First-principles data

Task: estimate the r²SCAN result for P substituting for Co at the coincidence interface of Si-terminated CoSi2(111) with Si-terminated 3C-SiC(111) (one solute atom per 1.10 nm², matched at 9:13 surface cells, rotated by 13.9°, SiC strained by 1.5% and 1.5%) (remark: this method missed its lab check; an idealized interface, with no sites tried inside the SiC).
Answer: Rice-Wang embrittlement energy per solute atom, signed negative for embrittlers and positive for cohesion enhancers, solute ending up on the CoSi2 fracture surface -1.48 eV and change in Griffith work of interfacial separation due to the solute, per unit area, solute on the CoSi2 free surface after cleavage -0.22 J/m^2